Simulation summary

According to HSE06 with spin-orbit coupling, rhombohedral K₃SbTe₃Se (R3m) has an energy gap E_g from the HSE06 hybrid functional with spin–orbit interaction of 1.17 eV, a Δ_SO (HSE06+SOC) of 0.446 eV, a HSE06 spin-splitting energy ΔE at the VBM of 9 meV, a VBM Rashba splitting coefficient calculated with HSE06 of 0.22 eV Å, a HSE06 VB-edge uniaxial spin fraction of 50 % and an overall weight of one spin axis in the VB-edge spin texture with the HSE06 hybrid functional of 50 %. According to HSE06 with spin-orbit coupling, orthorhombic K₂AuBi (Cmcm) has an energy gap E_g from the HSE06 hybrid functional with spin–orbit interaction of 1.28 eV, a HSE06 spin-splitting energy ΔE at the VBM of 0.000 meV, a linear spin-splitting coefficient at the valence band maximum (HSE06) of 0.00 eV Å, a Rashba contribution to the spin texture at the valence band edge (HSE06) of 0.00 %, a HSE06 spin-splitting energy ΔE at the CBM of 0.000 meV and a linear spin-splitting coefficient at the conduction band minimum (HSE06) of 0.00 eV Å. At the HSE06 with spin-orbit coupling level, orthorhombic RbKAuBi (Pbcm) shows an energy gap E_g from the HSE06 hybrid functional with spin–orbit interaction of 1.37 eV, a HSE06 spin-splitting energy ΔE at the VBM of 0.000 meV, a linear spin-splitting coefficient at the valence band maximum (HSE06) of 0.00 eV Å, a Rashba contribution to the spin texture at the valence band edge (HSE06) of 0.00 %, a HSE06 spin-splitting energy ΔE at the CBM of 0.000 meV and a linear spin-splitting coefficient at the conduction band minimum (HSE06) of 0.00 eV Å. According to HSE06 with spin-orbit coupling, RbMo3Se3 (P63/m) has an energy gap E_g from the HSE06 hybrid functional with spin–orbit interaction of 0.39 eV, a HSE06 spin-splitting energy ΔE at the VBM of 0.000 meV, a linear spin-splitting coefficient at the valence band maximum (HSE06) of 0.00 eV Å, a Rashba contribution to the spin texture at the valence band edge (HSE06) of 0.00 %, a HSE06 spin-splitting energy ΔE at the CBM of 0.000 meV and a linear spin-splitting coefficient at the conduction band minimum (HSE06) of 0.00 eV Å.